Calculated properties

crystal	case	method	remark	energy of substitution [eV]
andalusite (Al₂O₅Si)	Hg_Al center (5-fold site), substituted fraction x = 1/8	LDA	doubtful: it includes the strain energy of another functional's geometry	9.9